Simulation summary

Ni5Ta3O12 (nickel tantalum oxide) (R-3, rhombohedral)
functional: r2SCAN meta-GGA
ΔEf: -2.07 eV per atom

Ni2SbTe (P-3m1, trigonal)
functional: r2SCAN meta-GGA
ΔEf: -0.15 eV per atom

Os3Zr3GeP2 (P-62m, hexagonal)
functional: r2SCAN meta-GGA
ΔEf: -0.93 eV per atom

LiAlSi2As4 (Pc)
functional: r2SCAN meta-GGA
ΔEf: -0.36 eV per atom

LiNbO2 (P-6m2)
functional: r2SCAN meta-GGA
ΔEf: -2.58 eV per atom

TeO3 (R-3m, rhombohedral)
functional: r2SCAN meta-GGA
ΔEf: -0.93 eV per atom
lab value: TeO3 (R-3c): formation enthalpy = -348 kJ/mol (298 K)

CoBeSi (cobalt beryllium silicide) (Pnma, orthorhombic)
functional: r2SCAN meta-GGA
ΔEf: -0.19 eV per atom

La4LiKGe2Te3 (P3m1, trigonal)
functional: r2SCAN meta-GGA
ΔEf: -1.37 eV per atom

Zr8P3S9 (R-3m, rhombohedral)
functional: r2SCAN+rVV10
ΔEf: -1.70 eV per atom

Zn4Ga3Al5O16 (zinc gallium aluminum oxide) (P1, triclinic)
functional: HSE06 hybrid DFT
ΔEf: -2.41 eV per atom

GaAlAs2 (gallium aluminum arsenide) (P6_3mc, hexagonal)
functional: r2SCAN+rVV10
ΔEf: -0.52 eV per atom

BaC2 (barium carbide) (P4_2/mnm, tetragonal)
functional: r2SCAN meta-GGA
ΔEf: -0.03 eV per atom
lab value: BaC2 (I4/mmm): formation enthalpy = -18 kcal/mol (298 K)